According to DD-PBE0 on HSE06 geometries, Be on Ga's site next to a vacancy of As in zinc-blende GaAs [F-43m] (charge -1, spin 1/2, about Cs symmetry, nucleus: As with 4 Ga at 2.45 to 2.49 Å, 2.49 Å from the atom with the most spin) (remark: this charge is never the stable one; the isotropic part lacks core polarization) has an isotropic hyperfine coupling to arsenic-75 of 121 MHz and an axial component T of the As-75 hyperfine tensor (A∥ = a_iso + 2T) of 15.6 MHz.